First-principles data

Within r2SCAN, PbTeO3 [Cc] is found to have a net magnetization of 0.00 μB per atom. Within r2SCAN+rVV10, PbNb2CF2 [P-3m1] is found to have a solar absorptance of a flat surface of 37 %, a −ε1/ε2 at 633 nm of 0.50 and a reflectance at 633 nm of 64 %. SnPO3F [P-3] was studied in r2SCAN+rVV10, where its highest Γ-point phonon frequency without LO–TO splitting equals 1084 cm⁻¹, its position of the strongest Raman peak between 120 and 400 cm⁻¹ equals 355 cm⁻¹, its Raman scattering efficiency of the strongest peak in the 120–400 cm⁻¹ range equals 108.2 10⁻⁹ per cm and steradian, its total Raman scattering efficiency in the 120–400 cm⁻¹ range (excluding LO modes) equals 172.9 10⁻⁹ per cm and steradian and its Raman area ratio A_peak/A_total (strongest peak within 120–400 cm⁻¹ over full spectrum) equals 18 %. SrP5 [P21/m] was studied in r2SCAN, where its volumetric mass density equals 2.95 g/cm^3, its energy above the lowest-energy combination of other phases equals 58 meV atom⁻¹, its cohesive energy per atom equals 3.61 eV per atom and its density of states at the Fermi level equals 0.36 per eV per atom. KNa5H4F2 [P-3m1] was studied in HSE06, where its calculated energy gap equals 4.77 eV. Within HSE06, intrinsic part, bands filled at 300 K, YPt3H4 [P63/mmc] is found to have a spin Hall conductivity (HSE06) of 193 ħ/e S/cm and a σSH (HSE06, spin ∥ spin current) of 225 ħ/e S/cm. TiWO2(PO4)2 [P1] was studied in r2SCAN+rVV10, where its net magnetization equals 0.00 μB per atom. AcGaF6 [R-3m] was studied in r2SCAN+rVV10, where its calculated energy gap equals 7.18 eV. Eu2SnCl6 [I4/mmm] was studied in r2SCAN+rVV10, where its formation energy equals -2.26 eV per atom. Within r2SCAN, RbAl3Te5 [Cm] is found to have a volumetric mass density of 4.17 g/cm^3, an energy above the lowest-energy combination of other phases of 29 meV atom⁻¹ and a cohesive energy per atom of 3.26 eV per atom. Rb2SrHgSb2 [Pmc21] (temperature: 300) was studied in Boltzmann equation in PET-OMAD, on a structure that the potential relaxed and DFT didn't, where its coherence (tunnelling) conductivity normalised to total κL at 300 K (BTE, MLIP force constants) equals 31 %, its four-phonon scattering fraction for heat-carrying phonons at 300 K (BTE, MLIP) equals 11 % and its Λ at κ_cum/κL = 0.5 (MLP-based phonon BTE, 300 K) equals 11.4 nm. 1H-CaAlSi [P-6m2] was studied in phonons alone in r2SCAN, at 300 K, where its electron λ_mfp (300 K, r2SCAN) equals 4.2 nm.